First-principles data

| Crystal | Symmetry | Case | Functional | Remark | Result |
|---|---|---|---|---|---|
| AuSb2 | Pa-3 | r2SCAN structure | HSE06 | - | product ρλ of resistivity and mean free path (constant mean free path) 16.7 ×10⁻¹⁶ Ω m² |
| L21 Pd<sub>2</sub>ZrAl | - | - | r2SCAN | not checked against measurements; the phonons aren't converged; the lattice has imaginary phonons at 295 K in one or more functionals | product ρλ of resistivity and mean free path (constant mean free path) 11.1 ×10⁻¹⁶ Ω m² |
| Pd<sub>5</sub>As | C2/m | relaxed using the r2SCAN functional, a the shortest axis and c the longest | LAK | - | product ρλ of resistivity and mean free path (constant mean free path, from the conductivity's mean over directions) 15.6 ×10⁻¹⁶ Ω m² |
| monoclinic RhBi<sub>2</sub> | - | geometry optimized at the r²SCAN level, axis convention b < a < c | r2SCAN | - | product ρλ of resistivity and mean free path (constant mean free path, from the conductivity's mean over directions) 58.7 ×10⁻¹⁶ Ω m² |
| La<sub>7</sub>Pd<sub>3</sub> | P6<sub>3</sub>mc | structure optimized with r2SCAN | r2SCAN | - | product ρλ of resistivity and mean free path (constant mean free path, along a) 38.2 ×10⁻¹⁶ Ω m²; product ρλ of resistivity and mean free path (constant mean free path, along c) 22.2 ×10⁻¹⁶ Ω m²; product ρλ of resistivity and mean free path (constant mean free path, from the conductivity's mean over directions) 30.8 ×10⁻¹⁶ Ω m² |
| Y<sub>2</sub>Ni<sub>2</sub>Ga | Immm | relaxed using the r2SCAN functional, a the shortest axis and c the longest | r2SCAN | - | product ρλ of resistivity and mean free path (constant mean free path, along a) 10.5 ×10⁻¹⁶ Ω m²; product ρλ of resistivity and mean free path (constant mean free path, along b) 26.7 ×10⁻¹⁶ Ω m²; product ρλ of resistivity and mean free path (constant mean free path, along c) 13.7 ×10⁻¹⁶ Ω m²; product ρλ of resistivity and mean free path (constant mean free path, from the conductivity's mean over directions) 14.6 ×10⁻¹⁶ Ω m² |
| Sc<sub>3</sub>RuC<sub>4</sub> | C2/m | structure optimized with r2SCAN, axes chosen so that a > c > b | PBEsol | - | product ρλ of resistivity and mean free path (constant mean free path, from the conductivity's mean over directions) 25.2 ×10⁻¹⁶ Ω m² |
| gamma-CuTi-type ZrAg | - | structure optimized with r2SCAN | r2SCAN | - | product ρλ of resistivity and mean free path (constant mean free path, along a) 12.2 ×10⁻¹⁶ Ω m²; product ρλ of resistivity and mean free path (constant mean free path, along c) 16.5 ×10⁻¹⁶ Ω m²; product ρλ of resistivity and mean free path (constant mean free path, from the conductivity's mean over directions) 13.3 ×10⁻¹⁶ Ω m² |
| LuIrSi | Pnma | r2SCAN structure, axes b < a < c | r2SCAN | - | product ρλ of resistivity and mean free path (constant mean free path, along a) 45.0 ×10⁻¹⁶ Ω m²; product ρλ of resistivity and mean free path (constant mean free path, along b) 24.7 ×10⁻¹⁶ Ω m²; product ρλ of resistivity and mean free path (constant mean free path, along c) 31.2 ×10⁻¹⁶ Ω m²; product ρλ of resistivity and mean free path (constant mean free path, from the conductivity's mean over directions) 31.6 ×10⁻¹⁶ Ω m² |
| BaIn | Cmcm | r2SCAN structure, axes c < a < b | r²SCAN with spin–orbit coupling | - | product ρλ of resistivity and mean free path (constant mean free path, along a) 58.7 ×10⁻¹⁶ Ω m²; product ρλ of resistivity and mean free path (constant mean free path, along b) 70.2 ×10⁻¹⁶ Ω m²; product ρλ of resistivity and mean free path (constant mean free path, along c) 57.9 ×10⁻¹⁶ Ω m²; product ρλ of resistivity and mean free path (constant mean free path, from the conductivity's mean over directions) 61.8 ×10⁻¹⁶ Ω m² |
| IrSn4 | Ccce | r2SCAN structure, axes c < a < b | PBEsol | - | product ρλ of resistivity and mean free path (constant mean free path, along a) 17.3 ×10⁻¹⁶ Ω m²; product ρλ of resistivity and mean free path (constant mean free path, along b) 22.2 ×10⁻¹⁶ Ω m²; product ρλ of resistivity and mean free path (constant mean free path, along c) 18.1 ×10⁻¹⁶ Ω m²; product ρλ of resistivity and mean free path (constant mean free path, from the conductivity's mean over directions) 18.9 ×10⁻¹⁶ Ω m² |
| Ta2AlC MAX phase | P63/mmc | r2SCAN structure | r²SCAN with spin–orbit coupling | - | product ρλ of resistivity and mean free path (constant mean free path, along a) 10.4 ×10⁻¹⁶ Ω m²; product ρλ of resistivity and mean free path (constant mean free path, along c) 54.0 ×10⁻¹⁶ Ω m²; product ρλ of resistivity and mean free path (constant mean free path, from the conductivity's mean over directions) 14.3 ×10⁻¹⁶ Ω m² |
| TiOsSi | Ima2 | r2SCAN cell and atomic positions, with b > a > c | PBEsol | - | product ρλ of resistivity and mean free path (constant mean free path, along a) 20.5 ×10⁻¹⁶ Ω m²; product ρλ of resistivity and mean free path (constant mean free path, along b) 57.5 ×10⁻¹⁶ Ω m²; product ρλ of resistivity and mean free path (constant mean free path, along c) 55.8 ×10⁻¹⁶ Ω m²; product ρλ of resistivity and mean free path (constant mean free path, from the conductivity's mean over directions) 35.7 ×10⁻¹⁶ Ω m² |
| Ta3Be2 | P4/mbm | - | r²SCAN with spin–orbit coupling | not checked against measurements; the phonons aren't converged | product ρλ of resistivity and mean free path (constant mean free path, along a) 12.2 ×10⁻¹⁶ Ω m²; product ρλ of resistivity and mean free path (constant mean free path, along c) 6.86 ×10⁻¹⁶ Ω m²; product ρλ of resistivity and mean free path (constant mean free path, averaged over directions) 9.68 ×10⁻¹⁶ Ω m² |
| Mo3NiB3 | Cmcm | r2SCAN structure, axes a < b < c | r²SCAN with spin–orbit coupling | - | product ρλ of resistivity and mean free path (constant mean free path, along a) 15.5 ×10⁻¹⁶ Ω m²; product ρλ of resistivity and mean free path (constant mean free path, along b) 13.6 ×10⁻¹⁶ Ω m²; product ρλ of resistivity and mean free path (constant mean free path, along c) 15.5 ×10⁻¹⁶ Ω m²; product ρλ of resistivity and mean free path (constant mean free path, from the conductivity's mean over directions) 14.8 ×10⁻¹⁶ Ω m² |
| Y<sub>2</sub>BiO<sub>2</sub> | I4/mmm | structure optimized with r2SCAN | HSE06 | - | product ρλ of resistivity and mean free path (constant mean free path, along a) 17.6 ×10⁻¹⁶ Ω m²; product ρλ of resistivity and mean free path (constant mean free path, along c) 8900 ×10⁻¹⁶ Ω m²; product ρλ of resistivity and mean free path (constant mean free path, from the conductivity's mean over directions) 26.4 ×10⁻¹⁶ Ω m² |
| Sc<sub>9</sub>Ni<sub>5</sub>Ge<sub>8</sub> | Immm | relaxed using the r2SCAN functional, a the shortest axis and c the longest | HSE06 | - | product ρλ of resistivity and mean free path (constant mean free path, along a) 14.3 ×10⁻¹⁶ Ω m²; product ρλ of resistivity and mean free path (constant mean free path, along b) 36.3 ×10⁻¹⁶ Ω m²; product ρλ of resistivity and mean free path (constant mean free path, along c) 58.6 ×10⁻¹⁶ Ω m²; product ρλ of resistivity and mean free path (constant mean free path, from the conductivity's mean over directions) 26.1 ×10⁻¹⁶ Ω m² |
| Pd<sub>5</sub>ZnP | P4/mmm | structure optimized with r2SCAN | LAK | - | product ρλ of resistivity and mean free path (constant mean free path, along a) 17.3 ×10⁻¹⁶ Ω m²; product ρλ of resistivity and mean free path (constant mean free path, along c) 12.4 ×10⁻¹⁶ Ω m²; product ρλ of resistivity and mean free path (constant mean free path, from the conductivity's mean over directions) 15.3 ×10⁻¹⁶ Ω m² |
| Pd<sub>3</sub>Ga<sub>7</sub> | Im-3m | structure optimized with r2SCAN | HSE06 | - | product ρλ of resistivity and mean free path (constant mean free path) 17.5 ×10⁻¹⁶ Ω m² |
| ZrPdSb | Pnma | geometry optimized at the r²SCAN level, axis convention b < a < c | HSE06 | - | product ρλ of resistivity and mean free path (constant mean free path, along a) 21.7 ×10⁻¹⁶ Ω m²; product ρλ of resistivity and mean free path (constant mean free path, along b) 37.2 ×10⁻¹⁶ Ω m²; product ρλ of resistivity and mean free path (constant mean free path, along c) 30.1 ×10⁻¹⁶ Ω m²; product ρλ of resistivity and mean free path (constant mean free path, from the conductivity's mean over directions) 28.3 ×10⁻¹⁶ Ω m² |
| dimolybdenum carbide | Pbcn | crystal structure from r2SCAN, cell edges a, c, b in order of increasing length | r²SCAN with spin–orbit coupling | - | product ρλ of resistivity and mean free path (constant mean free path, along a) 9.99 ×10⁻¹⁶ Ω m²; product ρλ of resistivity and mean free path (constant mean free path, along b) 14.1 ×10⁻¹⁶ Ω m²; product ρλ of resistivity and mean free path (constant mean free path, along c) 9.66 ×10⁻¹⁶ Ω m²; product ρλ of resistivity and mean free path (constant mean free path, from the conductivity's mean over directions) 10.9 ×10⁻¹⁶ Ω m² |
| rocksalt lutetium bismuthide | Fm-3m | structure optimized with r2SCAN | LAK | without dispersion, so weakly bound layers or chains may lie too far apart | product ρλ of resistivity and mean free path (constant mean free path) 63.5 ×10⁻¹⁶ Ω m² |
| full-Heusler ScNi<sub>2</sub>In | - | - | r2SCAN | not checked against measurements | product ρλ of resistivity and mean free path (constant mean free path) 9.19 ×10⁻¹⁶ Ω m² |
| La<sub>2</sub>Ni<sub>5</sub>B<sub>4</sub> | C2/m | structure optimized with r2SCAN, axes chosen so that a > c > b | r2SCAN | - | product ρλ of resistivity and mean free path (constant mean free path, from the conductivity's mean over directions) 20.4 ×10⁻¹⁶ Ω m² |
| Zr<sub>5</sub>CuSn<sub>3</sub> | P6<sub>3</sub>/mcm | structure optimized with r2SCAN | LAK | - | product ρλ of resistivity and mean free path (constant mean free path, along a) 34.9 ×10⁻¹⁶ Ω m²; product ρλ of resistivity and mean free path (constant mean free path, along c) 11.1 ×10⁻¹⁶ Ω m²; product ρλ of resistivity and mean free path (constant mean free path, from the conductivity's mean over directions) 20.4 ×10⁻¹⁶ Ω m² |
| beta-ditantalum hydride | C222 | relaxed using the r2SCAN functional, a the shortest axis and c the longest | r²SCAN with spin–orbit coupling | - | product ρλ of resistivity and mean free path (constant mean free path, along a) 8.04 ×10⁻¹⁶ Ω m²; product ρλ of resistivity and mean free path (constant mean free path, along b) 9.86 ×10⁻¹⁶ Ω m²; product ρλ of resistivity and mean free path (constant mean free path, along c) 10.1 ×10⁻¹⁶ Ω m²; product ρλ of resistivity and mean free path (constant mean free path, from the conductivity's mean over directions) 9.24 ×10⁻¹⁶ Ω m² |
| half-Heusler MgCuSn | - | structure optimized with r2SCAN | HSE06 | - | product ρλ of resistivity and mean free path (constant mean free path) 10.7 ×10⁻¹⁶ Ω m² |
| CuBi | Pmma | geometry optimized at the r²SCAN level, axis convention b < a < c | PBEsol | without dispersion, so weakly bound layers or chains may lie too far apart | product ρλ of resistivity and mean free path (constant mean free path, along a) 11.9 ×10⁻¹⁶ Ω m²; product ρλ of resistivity and mean free path (constant mean free path, along b) 16.6 ×10⁻¹⁶ Ω m²; product ρλ of resistivity and mean free path (constant mean free path, along c) 83.1 ×10⁻¹⁶ Ω m²; product ρλ of resistivity and mean free path (constant mean free path, from the conductivity's mean over directions) 19.2 ×10⁻¹⁶ Ω m² |
| cubic perovskite BaNbO3 | Pm-3m | r2SCAN structure | r2SCAN | - | product ρλ of resistivity and mean free path (constant mean free path) 15.3 ×10⁻¹⁶ Ω m² |
| Ag2ScAl | Fm-3m | r2SCAN structure | PBEsol | - | product ρλ of resistivity and mean free path (constant mean free path) 13.7 ×10⁻¹⁶ Ω m² |
| Mg<sub>2</sub>Rh | I4/mmm | - | r2SCAN | not checked against measurements | product ρλ of resistivity and mean free path (constant mean free path, along a) 14.9 ×10⁻¹⁶ Ω m²; product ρλ of resistivity and mean free path (constant mean free path, along c) 10.7 ×10⁻¹⁶ Ω m²; product ρλ of resistivity and mean free path (constant mean free path, averaged over directions) 13.2 ×10⁻¹⁶ Ω m² |
| BaAu | Pnma | r2SCAN structure, axes b < c < a | LAK | - | product ρλ of resistivity and mean free path (constant mean free path, along a) 31.0 ×10⁻¹⁶ Ω m²; product ρλ of resistivity and mean free path (constant mean free path, along b) 22.1 ×10⁻¹⁶ Ω m²; product ρλ of resistivity and mean free path (constant mean free path, along c) 28.7 ×10⁻¹⁶ Ω m²; product ρλ of resistivity and mean free path (constant mean free path, from the conductivity's mean over directions) 26.7 ×10⁻¹⁶ Ω m² |